Simulation summary

At the LAK on r2SCAN geometries level, an O atom (bonded to 2 In and 2 Ga; 2.95 Å from the defect) at an O vacancy (charge +2; the missing O was bonded to 2 In, 1 Ga and 1 Zn; nearest metals Ga at 2.2 Å, Zn at 2.4 Å, In at 2.4 Å, In at 3.0 Å and Zn at 3.4 Å) in amorphous InGaZnO4 (a-InGaZnO4) (remark: such values missed their lab check; a learned potential made the glass; the sign means little, as η is near 1) shows a quadrupole coupling C_Q of ¹⁷O of -3.54 MHz.